Within DFT-r2SCAN, NaCuGa2Te4 (space group I-42m) (remark: doubtful: the gap is so narrow that the bands may be inverted) is found to have a mean electron effective mass of 0.07 m_e.